formula & system & theory & remark & Bader charge of the attacked Sn [e] & Bader charge of the leaving O [e] & Bader charge of the molecule's attacking H [e] & Bader charge of the transferred H [e] \\
\hline
amorphous phase of SnO2 & reaction Sn-O + H2 → Sn-H + H-O of one molecule with one Sn-O bond, at one 1.93 Å bond picked for a low transition state and for a low product, with the attacked Sn bonded to 5 O, and the leaving O to 2 Sn at an angle of 128° to the bond, with the molecule beside it, before it reacts & r2SCAN+rVV10 & a learned potential made the glass & 2.52 & -1.24 & -0.12 & 0.13 \\